Computed values

Formula & Method & Remark & 0 K thermochemical threshold energy [eV] \\
\hline
Al⁺ + CF$_3$⁻ ion-pair channel in electron collisions with gas-phase Al(CF$_3$) & B2GP-PLYP-D3(BJ)//ωB97X-D3(BJ) & not checked against measurements & 7.23 \\